Simulation summary

We ran SevenNet-0 (machine-learned potential) on monoclinic Ni₃Au₂Ag₃Sn₄ (P2/m) and found that its lowest zone-center optical phonon frequency (negative if imaginary) is -50.45 cm-1.
We ran PET-OMat-S (machine-learned potential) on cubic InSrH₃ (Pm3̄m) (at the lattice parameters of LiSrH₃) and found that its lowest zone-center optical phonon frequency (negative if imaginary) is -149.6 cm-1.
When orthorhombic Mg₃SeTe₂ (Imm2) ((010) plane strained biaxially by +0.75%) is calculated with DFT-r2SCAN, the lowest zone-center optical phonon frequency (negative if imaginary) is 56.16 cm-1.
We ran DFT-PBEsol on Cd2SSe (P3m1) and found that its lowest zone-center optical phonon frequency (negative if imaginary) is 37.12 cm-1.
We ran revPBE on orthorhombic RbOH (Cmcm) (under biaxial strain of +2% in the (001) plane, other dimensions fixed) (remark: doubtful: it relaxed to a cell whose proportions differ from the given one's by over 8%) and found that its lowest zone-center optical phonon frequency (negative if imaginary) is 48.09 cm-1.
We ran SevenNet-l3i5 (machine-learned potential) on B2 ScRu (Pm3̄m) (uniaxial strain ∥ [110]: -1.5%) and found that its lowest zone-center optical phonon frequency (negative if imaginary) is 164.4 cm-1.
When trigonal Ga₂AlP₂As (P3m1) is calculated with DFT-PBE, the lowest zone-center optical phonon frequency (negative if imaginary) is 69.61 cm-1.
We ran DFT-PBEsol on cubic In₃Te₄ (Fd3̄m) and found that its lowest zone-center optical phonon frequency (negative if imaginary) is 16.62 cm-1.
We ran MACE-MPA-0 (machine-learned potential) on Na2Pt (P63/mmc) and found that its lowest zone-center optical phonon frequency (negative if imaginary) is -35.92 cm-1.
When Rb2Sr2Cl3I3 (Pmmm) is calculated with PET-OMat-S (machine-learned potential), the lowest zone-center optical phonon frequency (negative if imaginary) is -39.01 cm-1.
We ran rVV10 on hexagonal FeBN₂ (P6̄m2) and found that its lowest zone-center optical phonon frequency (negative if imaginary) is -430.6 cm-1.
When hexagonal Al₂SeS (P6̄m2) is calculated with DFT (LDA), the lowest zone-center optical phonon frequency (negative if imaginary) is 23.44 cm-1.